Calculated properties

formula & case & method & remark & result \\
\hline
In-Ga-Zn oxide (amorphous, 2:1:2 metal atomic ratio) & Zn atom (with a share of the trapped electrons; neighbours O at 1.95, 2.00 and 2.24 Å; nearest metal In at 2.56 Å; 4.37 Å from the defect) at interstitial H (charge -1; as a hydroxyl; nearest metals Zn at 2.4 Å, Zn at 2.5 Å, In at 2.7 Å, In at 2.9 Å and In at 3.0 Å) & LAK ΔSCF on r2SCAN geometries & not checked against measurements; a learned potential made the glass; it may ionize in a larger cell; metals trap two of the electrons, and in HSE06 such forms are almost never as stable as charge +1; includes a lasting rearrangement of the glass; without the cell's charged background, about 0.2 eV higher per unit of positive charge & Zn 2p XPS binding energy shift vs. the mean over Zn atoms in the defect-free film -0.12 eV \\
amorphous Ga-Zn oxide (Ga:Zn = 1:5) & Zn atom (with a share of the trapped electrons; neighbours O at 1.96 and 1.98 Å; nearest metal Zn at 2.35 Å; 3.87 Å from the defect) at interstitial H (charge -1; as a hydroxyl; nearest metals Zn at 2.4 Å, Zn at 2.5 Å, Zn at 2.6 Å, Zn at 2.6 Å and Zn at 2.8 Å) & LAK ΔSCF on r2SCAN geometries & not checked against measurements; a learned potential made the glass; it may ionize in a larger cell; metals trap two of the electrons, and in HSE06 such forms are almost never as stable as charge +1; includes a lasting rearrangement of the glass; without the cell's charged background, about 0.2 eV higher per unit of positive charge & Zn 2p XPS binding energy shift vs. the mean over Zn atoms in the defect-free film 0.08 eV \\
amorphous In-Zn oxide (In:Zn = 2:1) & Zn atom (neighbours O at 1.92, 1.93 and 1.94 Å; nearest metal In at 2.83 Å; 2.1 Å from the defect) at an O vacancy (charge +2; the missing O was bonded to 2 In and 2 Zn; nearest metals Zn at 2.1 Å, In at 2.4 Å, Zn at 2.5 Å, In at 2.7 Å and In at 3.2 Å) & r2SCAN ΔSCF & not checked against measurements; a learned potential made the glass; without the cell's charged background, about 0.2 eV higher per unit of positive charge & Zn 2p XPS binding energy shift vs. the mean over Zn atoms in the defect-free film 0.71 eV \\
In-Ga-Zn oxide (amorphous, 4:1:1 metal atomic ratio) & Zn atom (neighbours O at 1.89, 1.99 and 2.05 Å; H at 1.64 Å; nearest metal In at 3.00 Å; 1.64 Å from the defect) at an O vacancy holding two H (charge 0; as two H on metals; the missing O was bonded to 3 In and 1 Zn; nearest metals In at 2.2 Å, Zn at 2.2 Å, In at 2.3 Å, In at 2.5 Å and Ga at 3.2 Å) & LAK ΔSCF on r2SCAN geometries & not checked against measurements; a learned potential made the glass & Zn 2p XPS binding energy shift vs. the mean over Zn atoms in the defect-free film -0.46 eV \\
In-Ga-Zn oxide (amorphous, 1:4:1 metal atomic ratio) & Zn atom (neighbours O at 1.90, 1.96, 1.98 and 2.10 Å; nearest metal Ga at 2.89 Å; 2.66 Å from the defect) at an O vacancy (charge +2; the missing O was bonded to 2 Ga and 1 Zn; nearest metals Ga at 1.6 Å, Ga at 2.4 Å, Zn at 2.7 Å, Ga at 3.0 Å and Ga at 3.5 Å) & LAK ΔSCF on r2SCAN geometries & not checked against measurements; a learned potential made the glass; includes a lasting rearrangement of the glass; without the cell's charged background, about 0.2 eV higher per unit of positive charge & Zn 2p XPS binding energy shift vs. the mean over Zn atoms in the defect-free film 0.72 eV \\
a-HfO2 on a-In3GaZn2O8 & Zn atom (bonded to 4 O at 1.89 to 1.99 Å; 2.2 Å from the defect's centre; 5.0 Å into the amorphous In3GaZn2O8 from the interface) at interstitial H (charge +1; 3.2 Å into the amorphous In3GaZn2O8 from the interface) in a stack & HSE06 ΔSCF & atoms' shifts narrowly missed their lab check; one small model of the interface & ΔBE (Zn 2p, same atom, with defect minus without) 0.54 eV \\
amorphous Ga-Zn-O with Ga:Zn = 2:1 & Zn atom (neighbours O at 1.87, 1.94 and 2.01 Å; H at 1.63 Å; nearest metal Ga at 3.00 Å; 1.63 Å from the defect) at interstitial H (charge -1; as H on metal; nearest metals Zn at 1.6 Å, Zn at 1.7 Å, Zn at 2.8 Å, Ga at 3.0 Å and Zn at 3.1 Å) & r2SCAN ΔSCF & not checked against measurements; a learned potential made the glass; usually not the lowest form at this charge; without the cell's charged background, about 0.2 eV higher per unit of positive charge & Zn 2p XPS binding energy shift vs. the mean over Zn atoms in the defect-free film -0.30 eV \\
sphalerite zinc selenide & H_i, charge -1, atom: Zn with 1 H at 1.75 Å, 4 Se at 2.46 to 2.90 Å and 1 Zn at 2.95 Å, 1.8 Å from the defect & PBEsol ΔSCF on r2SCAN geometries & such values missed their lab check, which had only other elements & ΔBE(Zn 2p) vs. defect-free bulk -0.71 eV \\